Calculations on GaInSb2 (110) (space group Pmc21, no. 26) (film thickness 7.7 Å) with DFT (LDA) (remark: doubtful: it includes the strain energy of another functional's geometry) yield a γ_surf of 0.48 J/m².